formula; symmetry; theory; remark; result
β-TiBr3; -; r2SCAN+U+rVV10; -; "zz component of the Ti electric-field-gradient tensor in its principal axis system -9.14 ×10²¹ V/m²; η of the EFG at Ti 0.00; Ti quadrupolar coupling magnitude 54.6 MHz; highest Ti NQR frequency 11.7 MHz; zz component of the Br electric-field-gradient tensor in its principal axis system -16.0 ×10²¹ V/m²; η of the EFG at Br 0.44"
Ca2CoNi3Ge4; P-4m2; r²SCAN; metallic, and in good metals electrons carry most of the heat; "bulk/shear modulus ratio 2.12; longitudinal wave velocity 5.20 km s⁻¹; transverse speed of sound 2.80 km s⁻¹; average sound velocity 3.12 km s⁻¹; characteristic Debye temperature Θ 368 K; amorphous limit of the lattice thermal conductivity 0.94 W/(m·K)"